Hf3GaC (Pm-3m, no. 221) was studied in r2SCAN meta-GGA, where its total magnetic moment per atom equals 0.00 μ_B/atom. Within r2SCAN meta-GGA, Zr2TcIn (Fm-3m, no. 225) is found to have a total magnetic moment per atom of 0.00 μ_B/atom.